| Compound | Case | Theory | Remark | Result |
|---|---|---|---|---|
| the aqueous cleavage of the Si-N bond of SiF3-N(SiH3)2 (a cluster model of silicon nitride) by water (helped by H2PO4⁻) | 3 further explicit waters, etchant at 1 mol/L, associative path | r2SCAN-D4/SMD//B3LYP-D4 | this method missed its lab check; another path, with a much lower barrier, may be taken instead; ωB97M-V's Si-N barriers are far below those from measured etch rates | Gibbs energy barrier at 25 °C (largest rise from the reactants or any minimum reached first, even off the path) 39.7 kJ/mol; log10 of the Eyring rate per bond in s⁻¹ (25 °C, 1 mol/L of etchant) 5.8 |
| the gas-phase reaction ZnH(NEtMe) → ZnH(NHMe) + C2H4 | - | CCSD(T)//PBE0-D3(BJ) | not checked against measurements | reaction enthalpy at 298 K 83.4 kJ/mol |
| the gas-phase dissociative electron attachment e⁻ + SnCl3(acac) → SnCl3 + acac⁻ | acac: acetylacetonato | r2SCAN-D4//ωB97X-D3(BJ) | not checked against measurements | thermochemical threshold energy at 0 K 0.28 eV |
| amorphous InGaZnO4 | O atom (bonded to 2 In and 1 Ga; 3.58 Å from the defect) at an O vacancy holding one H (charge -1; as H on metal; the missing O was bonded to 2 Ga and 1 Zn; nearest metals In at 2.0 Å, In at 2.1 Å, In at 2.4 Å, Ga at 2.8 Å and Ga at 3.5 Å) | HSE06 on r2SCAN geometries | such values missed their lab check; a learned potential made the glass; it may ionize in a larger cell; metals trap two of the electrons, and in HSE06 such forms are almost never as stable as charge +1 | quadrupole coupling C_Q of ¹⁷O 4.50 MHz |